compound; symmetry; case; functional; result
LaAs2P3; P2_1/m; electron transport; HSE06 + spin-orbit coupling; "Seebeck coefficient at 300 K (doping 1e+18 per cm³) -60 μV/K; Seebeck coefficient at 300 K (doping 1e+19 per cm³) -225 μV/K; Seebeck coefficient at 300 K (doping 1e+20 per cm³) -90 μV/K; Seebeck coefficient at 300 K (doping 1e+21 per cm³) -26 μV/K"
RbNdO2; R-3m; at 600 K; r2SCAN; "median speed (heat carriers along the best direction) 2.0 km/s; median lifetime (heat carriers along the best direction) 2.6 ps"
IrSiS; P2_1/c; -; r2SCAN; "vibrational free energy (50 K) 53 meV/atom; vibrational free energy (100 K) 51 meV/atom; vibrational free energy (200 K) 41 meV/atom; vibrational free energy (298 K) 22 meV/atom; vibrational free energy (600 K) -75 meV/atom; vibrational free energy (1000 K) -261 meV/atom"
Ru3Al2B2; Cmmm; -; r2SCAN; "rms displacement along one axis at 298 K (Ru) 0.062 Å; rms displacement along one axis at 298 K (Al) 0.065 Å; rms displacement along one axis at 298 K (B) 0.072 Å"
calcium hexaaluminate; P6_3mc; -; r2SCAN; "powder d 0.09 pm/V; largest d with pump and harmonic polarised alike 0.10 pm/V; Miller ratio 0.010 pm/V"
delafossite YCuO2; R-3m; electron transport; r2SCAN + spin-orbit coupling; "Seebeck coefficient at 300 K (doping 1e+18 per cm³) -556 μV/K; Seebeck coefficient at 300 K (doping 1e+19 per cm³) -359 μV/K; Seebeck coefficient at 300 K (doping 1e+20 per cm³) -174 μV/K; Seebeck coefficient at 300 K (doping 1e+21 per cm³) -57 μV/K"
Ba2TbNbO6; I4/m; p-type transport; r2SCAN + spin-orbit coupling; "Seebeck coefficient at 900 K (doping 1e+18 per cm³) 880 μV/K; Seebeck coefficient at 900 K (doping 1e+19 per cm³) 682 μV/K; Seebeck coefficient at 900 K (doping 1e+20 per cm³) 484 μV/K; Seebeck coefficient at 900 K (doping 1e+21 per cm³) 286 μV/K"
R-Nb2O5; C2/m; -; r2SCAN; "mean phonon frequency (Nb) 262 cm-1; mean phonon frequency (O) 428 cm-1"